DFT results

r2SCAN+rVV10 run on amorphous GeO2-ZrO2-HfO2 (molar ratio 40:40:20) (remark: a learned potential made the glass) finished: harmonic phonon specific heat at 500 K = 0.494 J/(g K), harmonic phonon specific heat at 600 K = 0.512 J/(g K)
r²SCAN run on amorphous Fe82B12Ta6 (remark: a learned potential made the glass) finished: harmonic phonon specific heat at 500 K = 0.410 J/(g K), harmonic phonon specific heat at 600 K = 0.416 J/(g K)